First-principles data

| formula | space group | case | functional | result |
|---|---|---|---|---|
| NaLiBF5 | C2/c | - | r2SCAN | average high-frequency dielectric constant 1.770; n∞ (orientational average) 1.330 |
| AsGe₂Ti₃Zr₃ | No. 189 | (0001) biaxial strain, ε = +2% | BLYP | D(E) averaged from about 0.2 eV below to about 0.2 eV above EF 0.416 states/eV per atom |